According to r²SCAN, Al3FeTi2 (space group P63/mmc) has a mean atomic volume of 15 Å³ per atom.

According to r²SCAN, ZnPd3Mg5 (space group P63/mcm) has a mean atomic volume of 17 Å³ per atom.